Calculated properties

Br$_5$ClCs$_2$Ru [I4mm] by DFT (PBEsol) => volume per atom 31.9 Å³ per atom
KNaTeBr6 [P312] by hybrid DFT (HSE06) => calculated E$_g$ (direct) 3.311 eV